Computed values

Task: estimate the HSE06 hybrid DFT result for trigonal VWTaC<sub>3</sub> [P3m1, No. 156].
Answer: density of states within about 0.4 eV of the Fermi level 0.379 states/eV per atom

Task: estimate the r2SCAN meta-GGA result for the (10-10) surface of Y3PtPd2In3 [P-62m] (13.1 Å film).
Answer: surface energy 1.34 J/m²